We ran PBEsol (partly with r2SCAN force constants) + T-matrix and Boltzmann transport on B_C in 4H-SiC (4H polytype, quasi-cubic C site, q = 0, spin moment 1 μB, defect density 1e20 cm⁻³) (remark: the same calculation in r2SCAN missed its lab check; leaves out scattering by the defect's spin or reorientation; rough, as its electronic state depends on the k-points; the force constants are rough; sensitive to a small gap between the defect's levels) and found that its average inverse phonon lifetime due to defects at 2 THz is 0.45 ns⁻¹, its average inverse phonon lifetime due to defects at 3 THz is 2.3 ns⁻¹, its average inverse phonon lifetime due to defects at 4 THz is 7.8 ns⁻¹, its average inverse phonon lifetime due to defects at 6 THz is 47 ns⁻¹, its average inverse phonon lifetime due to defects at 8 THz is 76 ns⁻¹ and its average inverse phonon lifetime due to defects at 12 THz is 64 ns⁻¹. When Pt_Ga in hexagonal GaN (charge q = 0, 2S = 3, n_def = 1×10²⁰ cm⁻³) is calculated with HSE06 (partly with r2SCAN force constants) + T-matrix and Boltzmann transport (remark: the same calculation in r2SCAN missed its lab check; leaves out scattering by the defect's spin or reorientation), the average inverse phonon lifetime due to defects at 1 THz is 0.28 ns⁻¹, the average inverse phonon lifetime due to defects at 1.5 THz is 3.3 ns⁻¹, the average inverse phonon lifetime due to defects at 2 THz is 85 ns⁻¹, the average inverse phonon lifetime due to defects at 3 THz is 59 ns⁻¹, the average inverse phonon lifetime due to defects at 4 THz is 33 ns⁻¹ and the average inverse phonon lifetime due to defects at 6 THz is 50 ns⁻¹. We ran r2SCAN + T-matrix and Boltzmann transport on Ni_Al in w-AlN (charge q = 0, 2S = 3, n_def = 1×10²⁰ cm⁻³) (remark: this method missed its lab check; leaves out scattering by the defect's spin or reorientation) and found that its average inverse phonon lifetime due to defects at 2 THz is 0.28 ns⁻¹, its average inverse phonon lifetime due to defects at 3 THz is 2.0 ns⁻¹, its average inverse phonon lifetime due to defects at 4 THz is 12 ns⁻¹, its average inverse phonon lifetime due to defects at 6 THz is 200 ns⁻¹, its average inverse phonon lifetime due to defects at 8 THz is 72 ns⁻¹ and its average inverse phonon lifetime due to defects at 12 THz is 77 ns⁻¹. We ran PBEsol (partly with r2SCAN force constants) + T-matrix and Boltzmann transport on Mg on Ga's site in β-Ga2O3 [C2/m] (octahedral Ga site, charge -1, no free-carrier scattering, 1e20 defects/cm³) (remark: the same calculation in r2SCAN missed its lab check on dopants that give free carriers; the defect's scattering is probably a little low) and found that its average inverse phonon lifetime due to defects at 1.5 THz is 0.32 ns⁻¹, its average inverse phonon lifetime due to defects at 2 THz is 1.2 ns⁻¹, its average inverse phonon lifetime due to defects at 3 THz is 5.0 ns⁻¹, its average inverse phonon lifetime due to defects at 4 THz is 20 ns⁻¹ and its average inverse phonon lifetime due to defects at 6 THz is 60 ns⁻¹. We ran PBEsol (partly with r2SCAN force constants) + T-matrix and Boltzmann transport on Sn_P in zinc-blende GaP [F-43m] (-1 charge state, 1 × 10²⁰ defects per cm³, excluding phonon scattering by free carriers) (remark: the same calculation in r2SCAN missed its lab check on dopants that give free carriers; the defect's scattering is probably a little low) and found that its average inverse phonon lifetime due to defects at 0.5 THz is 0.025 ns⁻¹, its average inverse phonon lifetime due to defects at 1 THz is 0.60 ns⁻¹, its average inverse phonon lifetime due to defects at 1.5 THz is 9.2 ns⁻¹, its average inverse phonon lifetime due to defects at 2 THz is 150 ns⁻¹ and its average inverse phonon lifetime due to defects at 3 THz is 63 ns⁻¹. When N_O in baddeleyite-type HfO2 (3-fold O site, q = -1, 1e20 cm⁻³ defects, no phonon-carrier scattering) is calculated with PBEsol (partly with r2SCAN force constants) + T-matrix and Boltzmann transport (remark: the same calculation in r2SCAN missed its lab check on dopants that give free carriers; the defect's scattering is probably a little low; the host's anharmonic force constants fit less well than usual), the average inverse phonon lifetime due to defects at 1.5 THz is 0.23 ns⁻¹, the average inverse phonon lifetime due to defects at 2 THz is 0.92 ns⁻¹, the average inverse phonon lifetime due to defects at 3 THz is 10 ns⁻¹, the average inverse phonon lifetime due to defects at 4 THz is 15 ns⁻¹, the average inverse phonon lifetime due to defects at 6 THz is 13 ns⁻¹ and the average inverse phonon lifetime due to defects at 8 THz is 29 ns⁻¹. We ran r2SCAN + T-matrix and Boltzmann transport on B_Sn in rutile SnO2 [P4_2/mnm] (defect charge -1, off-center B resembling an interstitial next to a vacancy, scattering by free carriers excluded, 1e20 defects per cm³) (remark: this method missed its lab check on dopants that give free carriers; the defect's scattering is probably a little low) and found that its average inverse phonon lifetime due to defects at 1.5 THz is 4.1 ns⁻¹, its average inverse phonon lifetime due to defects at 2 THz is 15 ns⁻¹, its average inverse phonon lifetime due to defects at 3 THz is 100 ns⁻¹, its average inverse phonon lifetime due to defects at 4 THz is 120 ns⁻¹, its average inverse phonon lifetime due to defects at 6 THz is 170 ns⁻¹ and its average inverse phonon lifetime due to defects at 8 THz is 130 ns⁻¹. When P_i in alpha-Al2O3 (+3 charge state, 1 × 10²⁰ defects per cm³, excluding phonon scattering by free carriers) is calculated with r2SCAN + T-matrix and Boltzmann transport (remark: this method missed its lab check on dopants that give free carriers; the defect's scattering is probably a little low), the average inverse phonon lifetime due to defects at 2 THz is 1.7 ns⁻¹, the average inverse phonon lifetime due to defects at 3 THz is 9.6 ns⁻¹, the average inverse phonon lifetime due to defects at 4 THz is 41 ns⁻¹, the average inverse phonon lifetime due to defects at 6 THz is 390 ns⁻¹, the average inverse phonon lifetime due to defects at 8 THz is 330 ns⁻¹ and the average inverse phonon lifetime due to defects at 12 THz is 280 ns⁻¹. When Er on In's site in ZnInGaO4 [R3m] (ordered model, neutral, 1e20 defects/cm³) is calculated with r2SCAN + T-matrix and Boltzmann transport (remark: this method missed its lab check; the real, disordered material conducts heat much less well), the average inverse phonon lifetime due to defects at 0.5 THz is 0.0046 ns⁻¹, the average inverse phonon lifetime due to defects at 1 THz is 0.080 ns⁻¹, the average inverse phonon lifetime due to defects at 1.5 THz is 0.86 ns⁻¹, the average inverse phonon lifetime due to defects at 2 THz is 38 ns⁻¹, the average inverse phonon lifetime due to defects at 3 THz is 22 ns⁻¹ and the average inverse phonon lifetime due to defects at 4 THz is 37 ns⁻¹. We ran PBEsol (partly with r2SCAN force constants) + T-matrix and Boltzmann transport on O on C's site in C [Fd-3m] (neutral, 2 unpaired electrons, 1e20 defects/cm³) (remark: the same calculation in r2SCAN missed its lab check; leaves out scattering by the defect's spin or reorientation; from a small supercell, whose images affect the defect strongly) and found that its average inverse phonon lifetime due to defects at 4 THz is 0.29 ns⁻¹, its average inverse phonon lifetime due to defects at 6 THz is 1.7 ns⁻¹, its average inverse phonon lifetime due to defects at 8 THz is 7.3 ns⁻¹, its average inverse phonon lifetime due to defects at 12 THz is 160 ns⁻¹, its average inverse phonon lifetime due to defects at 16 THz is 130 ns⁻¹ and its average inverse phonon lifetime due to defects at 24 THz is 99 ns⁻¹. We ran PBEsol (partly with r2SCAN force constants) + T-matrix and Boltzmann transport on Mn_In in zinc-blende InP (q = -1, S = 5/2, without phonon–carrier scattering, n_def = 1×10²⁰ cm⁻³) (remark: the same calculation in r2SCAN missed its lab check on dopants that give free carriers; the defect's scattering is probably a little low; leaves out scattering by the defect's spin or reorientation; the change in the bonds probably reaches beyond the atoms calculated) and found that its average inverse phonon lifetime due to defects at 0.5 THz is 0.039 ns⁻¹, its average inverse phonon lifetime due to defects at 1 THz is 0.94 ns⁻¹, its average inverse phonon lifetime due to defects at 1.5 THz is 9.1 ns⁻¹, its average inverse phonon lifetime due to defects at 2 THz is 43 ns⁻¹ and its average inverse phonon lifetime due to defects at 3 THz is 28 ns⁻¹. We ran HSE06 (partly with r2SCAN force constants) + T-matrix and Boltzmann transport on a vacancy on B's site in zinc-blende BP [F-43m] (charge -3, no free-carrier scattering, 1e20 defects/cm³) (remark: the same calculation in r2SCAN missed its lab check on dopants that give free carriers; from a small supercell, whose images affect the defect strongly; a lower structure may have been missed; this charge state may not be the stable one) and found that its average inverse phonon lifetime due to defects at 1.5 THz is 0.15 ns⁻¹, its average inverse phonon lifetime due to defects at 2 THz is 0.49 ns⁻¹, its average inverse phonon lifetime due to defects at 3 THz is 2.7 ns⁻¹, its average inverse phonon lifetime due to defects at 4 THz is 10 ns⁻¹, its average inverse phonon lifetime due to defects at 6 THz is 140 ns⁻¹ and its average inverse phonon lifetime due to defects at 8 THz is 190 ns⁻¹.